Compound; Space group; Theory; Remark; ΔHf [eV/atom]
SnPbSeTe; Pmc21; rVV10; -; -0.40
ScAgZrS4; Imma; DFT-LDA; doubtful: it includes the strain energy of another functional's geometry; -1.51